Simulation summary

Hf2ZrCN2 [P-3m1] by PET-OMat-S (machine-learned potential) (remark: without LO-TO splitting) -> highest phonon wavenumber at q = 0 (without LO–TO splitting) 601 cm⁻¹
Hg4ZnS2Se3 [Imm2] by PBEsol -> heat of formation -0.3 eV/atom
TiNb2MoN4 [P2/m] by PBEsol -> mean atomic volume 10 Å³ per atom
Nb3WO8 [P2/m] by LAK -> DOS within ~0.4 eV of EF 0.419 states/eV per atom
Li2ZnCdP2 [P-4m2], -2% axial strain in the [100] direction by PBE (remark: without LO-TO splitting) -> highest phonon wavenumber at q = 0 (without LO–TO splitting) 372 cm⁻¹
Ba2SrTi3O9 [P4mm] by revPBE -> electron effective mass 0.65 m0
HfSnO4 [P-4m2], at 20 GPa by MACE-MPA-0 (machine-learned potential) -> mean atomic volume 10 Å³ per atom
NaSn3 [Pm-3m], +2.4% [001] uniaxial strain, lateral dimensions fixed by PBEsol (remark: without LO-TO splitting) -> highest phonon wavenumber at q = 0 (without LO–TO splitting) 168 cm⁻¹
Ca2Ti2MnO8 [C2/m] by LDA -> net spin moment 0.2 Bohr magnetons per atom
MnFeCo2 [P4mm], +0.5% uniaxial strain along [100] by PBEsol (remark: doubtful) -> lattice parameter c 6.945 angstrom, mass per unit volume 9.226 g/cc, ⟨dNN⟩ 2.430 angstrom, minimum distance from Co to its nearest neighbors 2.430 angstrom, d_max from Co to its first coordination shell 2.464 angstrom, avg. transverse strain εT -0.041 %
CdZnO2 [P3m1], -1.5% biaxial strain in the (0001) plane by HSE06 -> calculated minimum direct band gap 1.429 eV
BiSbSe3 [Cm] by PBE+D3(BJ) -> heat of formation -0.3 eV/atom
CaTaSbO6 [F-43m] by PBE (remark: doubtful) -> hole conductivity effective mass (directional harmonic mean) 1.543 m0
rock-salt indium antimonide, biaxial ε∥ = +0.5%, (001) plane by r2SCAN -> mass per unit volume 6.910 g/cc, ⟨dNN⟩ 3.038 angstrom, minimum distance from In to its nearest neighbors 3.038 angstrom, d_max from In to its first coordination shell 3.059 angstrom, out-of-plane strain ε⊥ for the (001) orientation -0.205 % [expt.: unstrained InSb (zincblende, F-43m): density = 5774 kg/m³, or 5.774 g/cm³ (300 K)]
Cd2Zn2S3Se [P3m1], +2.4% axial strain in the [1-100] direction by PBE+D3(BJ) -> hole conductivity effective mass (directional harmonic mean) 0.406 m0, strain energy Es 2.132 meV atom⁻¹, stress along the uniaxial loading direction (positive for tension) 1.239 GPa
W3MoS2Se6 [P3m1], +2.4% uniaxial strain along [11-20] by GFN1-xTB (tight binding) -> mean atomic volume 19 Å³ per atom
HfZrVO6 [P3m1] by PBE -> DOS within ~0.2 eV of EF 0.306 states/eV per atom, spin polarisation near the Fermi level 100 %, largest atomic spin magnetic moment 1.046 Bohr magnetons
europium telluride [Fm-3m] by PBEsol -> mass per unit volume 7.178 g/cc, ⟨dNN⟩ 3.186 angstrom, unit-cell parameter a 6.372 angstrom, average distance from the Te site to its 6 nearest neighbors 3.186 angstrom [expt.: density = 6.48 g/cm³, a = 6.6 Å (NaCl type, 298 K)]
WVO4 [Cmmm] by PBEsol (remark: not the ground state) -> heat of formation -2.2 eV/atom
ordered Ge0.25Si0.75O2 [Cmmm], biaxial ε∥ = -1.6%, (001) plane by TPSS -> mean atomic volume 8 Å³ per atom
Ni2AsBr [P-4m2], +1.2% axial strain in the [100] direction by r2SCAN -> strain energy Es 0.721 meV atom⁻¹, stress along the uniaxial loading direction (positive for tension) 1.040 GPa
gold(I) phosphide [P-3m1] by RPBE -> DOS within ~0.2 eV of EF 0.305 states/eV per atom
double perovskite Cs2AgInF6 [Fm-3m], -3% uniaxial strain along [001] by GLLB-SC -> hole conductivity effective mass (directional harmonic mean) 1.836 m0
LiNbCl3 [P63/mmc] by PBE (remark: doubtful) -> DOS within ~0.2 eV of EF 0.469 states/eV per atom